Simulation summary

Formula, Symmetry, Method, Remark, Calculated band gap [eV]
C₁₂H₁₄ClN₅O₂S, "P-1, no. 2", HSE06, -, 4.5
C12H8AgN3O5, P-1, HSE06, -, 1.6
CdTiTeO₆, "P-31c, no. 163", HSE06, -, 4.0
RbMg(NH)(NH2), Pnma, r²SCAN+rVV10, -, 2.4
C₁₄H₁₈Cu₂N₂O₁₄, "P-1, no. 2", HSE06, -, 3.7
CsInSnI₄, "I4mm, no. 107", r²SCAN+rVV10, -, 1.0
In₂Bi, "Immm, no. 71", r²SCAN+rVV10, -, 0.0
KCdPaCl₆, "P-31c, no. 163", r²SCAN+rVV10, -, 0.3
MgAuBi, "F-43m, no. 216", r²SCAN+rVV10, -, 0.0
Mg₃PuN₄, "P2/c, no. 13", HSE06, -, 1.5
PtTi3Se6, R-3, r²SCAN, -, 0.0
Ba₄UTi₃O₁₂, "I4/mmm, no. 139", r²SCAN+U, -, 0.6
La₃ZnAlS₇, "P6₃, no. 173", HSE06, -, 3.3
Cs₂RbAl₃F₁₂, "R-3m, no. 166", HSE06, -, 9.3
Cs2Li2FeO4, P-1, HSE06, -, 2.5
Ba2Y3Si2O8F5, Pba2, HSE06, -, 6.7
KSrPuCl₆, "P-31c, no. 163", HSE06, -, 3.7
LiCu₃Ru₂O₆, "C2/m, no. 12", HSE06, -, 1.5
C₁₆H₁₆ClNO₂S₂, "Pc, no. 7", HSE06, -, 2.9
Ir₂S₂BrCl, "Pmm2, no. 25", HSE06, -, 1.1
SrCuGa₃, "Cmcm, no. 63", r²SCAN, -, 0.0
Na2Si2O5, P21/c, HSE06, -, 6.3
Sr₂ScGeS₅, "Cmc2₁, no. 36", r²SCAN, -, 0.0
C16H24CoKO10, R3, r²SCAN+rVV10, -, 4.6
Sn₂VF₆, "C2/m, no. 12", HSE06, -, 2.3
C4H5N3, Cmc21, HSE06, -, 6.0
Ba3MgPu2O9, P-3m1, HSE06, -, 2.9
rubidium hexachloroplatinate (Rb₂PtCl₆), "Fm-3m, no. 225", r²SCAN+rVV10, -, 2.0
ErPa₄O₁₀, "I4/m, no. 87", HSE06, 4f levels left out, 0.3
C28H28Br2Cd2N4O10, P-1, HSE06, -, 3.9
La4RhSe3, Cmmm, r²SCAN+rVV10, -, 0.0
K₂EuBe₂F₈, "R-3m, no. 166", r²SCAN, -, 1.4